First-principles data

Within r2SCAN, a neutral Pd vacancy defect (site 2 of 3) in AgAu₂Pd₅ in Pbam, #55 (32 atoms/cell) is found to have an average DOS within approximately ±0.4 eV of the Fermi level of 1.003 states/eV per atom.